{"compound": "Ni(Me-amd)2 adsorbed on Ni/Si-terminated NiSi(010) (axes b < a < c)", "system": "Me-amd: N,N'-dimethylacetamidinate", "method": "optB88-vdW//rev-vdW-DF2", "remark": "the same calculation in rev-vdW-DF2 missed its lab check on binding energies; the surface itself rearranges; some starts fell apart, so it may be short-lived", "free energy of adsorption with harmonic vibrational contributions at 200 °C and 10 Pa [eV]": -3.06, "free energy of adsorption with harmonic vibrational contributions at 300 °C and 10 Pa [eV]": -2.70, "free energy of adsorption with harmonic vibrational contributions at 400 °C and 10 Pa [eV]": -2.35}
{"compound": "the reaction cyclo[C(CH3)CCCHCH(O)]* + O* → cyclo[C(CH2)CCCHCH(O)]* + OH* on Ir(100)", "method": "r2SCAN+rVV10//rev-vdW-DF2", "remark": "the same calculation in rev-vdW-DF2 missed its lab check", "activation energy Ea (reference: reactants adsorbed separately) [eV]": 1.07}
{"compound": "gaseous WOCl4(py)⁺", "system": "doublet, cation of: tetrachlorooxo(pyridine)tungsten", "method": "ωB97X-D3(BJ)", "net atomic charge of tungsten in the Hirshfeld scheme [e]": 0.68, "net atomic charge of oxygen in the Hirshfeld scheme [e]": -0.20, "lowest net atomic charge on Cl from Hirshfeld population analysis [e]": 0.00, "highest Hirshfeld charge on any Cl atom [e]": 0.05, "Hirshfeld charge on the coordinated pyridine [e]": 0.42, "Hirshfeld spin population on the W atom": 0.01}
{"compound": "aluminum nitride", "system": "Ag-on-Al substitution, charge +1, spin 3/2, about C3v symmetry, nucleus: N with 3 Al at 1.88 to 1.90 Å and 1 Ag at 2.12 Å, 2.12 Å from the atom with the most spin, mean of 3 alike", "method": "DD-PBE0 on HSE06 geometries", "¹⁴N isotropic hyperfine coupling constant [MHz]": 5.53, "dipolar hyperfine coupling T of ¹⁴N (A∥ = A_iso + 2T) [MHz]": 7.63, "¹⁴N quadrupole coupling constant e²qQ/h [MHz]": 4.36, "net spin within the atom's Voronoi cell [electrons]": 0.521}
{"compound": "rearranged form of bare β-Si3N4(0001), after replacing 2.0 N per nm² by 3 Br each", "system": "reaction N(surface) + 3/2 Br2(g) → 3 Br(surface) + 1/2 N2(g), 1.50 nm² cell", "method": "RPBE//r2SCAN+rVV10", "remark": "not checked against measurements; a rebuilt layer, which a real surface needn't reach; its edge-sharing tetrahedra may be unusually reactive", "average reaction energy from zero to this coverage [eV]": -6.48}
{"compound": "silicon monovacancy near the interface of HfO₂ with the (001) face of silicon", "system": "0.3 Å into the Si from interface 2, the lower (001) face of Si against HfO2, at a site bonded to 2 O + 2 Si", "method": "HISS", "remark": "one site in one model; includes a wider rearrangement of the stack; not converged with the cell's size; the same calculation in HSE06 missed its lab check", "effective electron correlation energy, U_eff, of the defect in charge state -1 [eV]": 0.05, "effective electron correlation energy, U_eff, of the defect in charge state -2 [eV]": 0.77}
{"compound": "HfZrO4", "space_group": "Pc", "system": "Sc on Hf's site next to W on Hf's site, polar orthorhombic phase, Hf and Zr in alternate (001) planes, charge 0, spin 1/2, about C1 symmetry, nucleus: Hf with 7 O at 2.03 to 2.26 Å, 3.8 Å from the atom with the most spin", "method": "hybrid DFT (HSE06)", "net spin within the atom's Voronoi cell [electrons]": 0.003, "Nd↑ − Nd↓ in the atom's PAW sphere [electrons]": 0.002}
{"compound": "anatase TiO2", "space_group": "I41/amd", "system": "Cr on Ti's site, charge +1, spin 1/2, about Cs symmetry, nucleus: O with 2 Ti at 1.88 to 1.92 Å and 1 Cr at 2.07 Å, 2.07 Å from the atom with the most spin", "method": "r2SCAN on HSE06 geometries", "e²qQ/h for ¹⁷O [MHz]": 1.88, "net spin within the atom's Voronoi cell [electrons]": 0.020}
{"compound": "the aqueous cleavage of the Al-N bond of Al(OH)2(H2O)-NHAl(OH)2(H2O) (a cluster model of AlN) by water", "system": "3 further explicit waters, in pure water, hydrolysis", "method": "ωB97M-V/SMD//B3LYP-D4", "remark": "this method missed its lab check; the metal has fewer neighbors than in many solids, so may react far more easily than its film; the metal may hold too few waters; ωB97M-V's barriers on metals are below measured ones; forms with a further bridge, which can be much lower, were left out", "contribution of the gas-phase electronic energy to Δ‡G at T = 25 °C [kJ/mol]": 27.3, "contribution of implicit solvation to the free energy of activation at 25 °C [kJ/mol]": 31.1, "ΔH_therm contribution to ΔG‡(25 °C) [kJ/mol]": -3.4, "entropy term (-TΔS) of the free energy barrier at 25 °C [kJ/mol]": 7.6}
{"compound": "CC(O)CHC(O)O on Pt(111)", "method": "rev-vdW-DF2", "net charge of the adsorbed species by Bader analysis [e]": -0.79, "work function change upon adsorption at one adsorbate per 1.29 nm² [eV]": 0.31, "upper end of the adsorbate's harmonic vibrational spectrum [cm^-1]": 3041}
{"compound": "regular Si–O bond near the interface of orthorhombic-phase Hf₀.₅Zr₀.₅O₂(100) on amorphous SiO₂", "system": "0.6 Å into the amorphous SiO2 from interface 1, total charge 0, reaction: among the atoms of Si-O + NH3, a step that breaks Hf-O, Hf-O and N-H and forms Hf-O and O-H", "method": "hybrid DFT (HSE06)", "remark": "one path at one site in one model; a more direct path may be much lower; not checked against measurements", "Ea,fwd [eV]": 2.72, "reverse activation energy [eV]": 0.25}
{"compound": "unfunctionalized RuAl(110)", "system": "ordered monolayer of the carboxylic acid C13H26O2 (R-COOH → RCOO* + ½ H2, R = dodecyl)", "method": "BEEF-vdW on rev-vdW-DF2 geometries", "remark": "this kind of calculation missed its lab check; r2SCAN+rVV10's magnetism here may be an artefact", "grafting density σ with minimum energy per molecule (σ = 3.19, 3.99 or 5.32) [molecules/nm²]": 3.99}
{"compound": "monoclinic HfO₂(001) surface after amination, with 3.8 bridging NH₂ per nm² and 3.8 bridging OH per nm²", "system": "band of the rock of NH2 bonded to two Hf (2 modes per cell) at the reacting site after the step N-H* + HfCl4 → N-HfCl3* + HCl, cell covering 1.1 square nanometres", "method": "rev-vdW-DF2", "remark": "such values missed their lab check in r2SCAN+rVV10; the product may have lower forms; less sure, as it couples to atoms that were held", "harmonic freq. (intensity-weighted avg.) [cm^-1]": 571}
{"compound": "Ru(acac)2(CO)2 adsorbed on Ru(10-11)", "system": "acac: acetylacetonate", "method": "r2SCAN+rVV10//rev-vdW-DF2", "remark": "the same calculation in rev-vdW-DF2 missed its lab check on binding energies", "free energy of adsorption with harmonic vibrational contributions at 200 °C and 10 Pa [eV]": -3.89, "free energy of adsorption with harmonic vibrational contributions at 300 °C and 10 Pa [eV]": -3.51, "free energy of adsorption with harmonic vibrational contributions at 400 °C and 10 Pa [eV]": -3.14}
{"compound": "HF-induced splitting of SiF₃-NHBH₂ (SiBN model cluster) at its Si–N bond with H₃O⁺ as co-reactant under aqueous conditions", "system": "3 more waters included explicitly, 1 mol dm⁻³ etchant with its components already associated, proceeds associatively", "method": "PBE0-D3(BJ)/SMD//B3LYP-D4", "remark": "this method missed its lab check", "G_rel of the reactant complex (RC) at 25 °C, with the infinitely separated reactants set to zero [kJ/mol]": 28.1, "G(TS1) − G(separated reactants) for Si–F bond formation with H transfer at 25 °C [kJ/mol]": 44.6, "G(first intermediate, adduct) − G(separated reactants) at 25 °C [kJ/mol]": 38.2, "ΔG of TS2 vs. separated reactants (H transfer, 25 °C) [kJ/mol]": 59.8, "relative free energy at 25 °C of the adduct formed as the second intermediate, with the sum of the isolated reactants set to zero [kJ/mol]": 21.8, "Gibbs free energy of the product complex relative to the separated reactants at 25 °C [kJ/mol]": -10.5}
{"compound": "decomposition of CH₃CH₂I* into CH₃CHI* and H* over Rh(111) with MeCp preadsorbed at 1.9 × 10¹⁴ cm⁻²", "system": "1.57 nm² of surface per periodic cell", "method": "harmonic transition-state theory on optB88-vdW//rev-vdW-DF2", "remark": "the same calculation in rev-vdW-DF2 missed its lab check on clean surfaces' barriers; any barrier to entering the layer is left out; only an estimate, as no saddle converged; further bonds break past the saddle", "log10 of the reactive sticking probability at 300 °C, assuming no blocking by the layer": 0.0}